DFT results

According to r2SCAN+D3, yttrium amide (P$\bar{1}$, #2) has a formation enthalpy of -0.7 eV per atom. At the hybrid DFT (HSE06) level, CsTaO$_2$F$_2$ (P4/mmm, #123) shows a formation enthalpy of -3.1 eV per atom.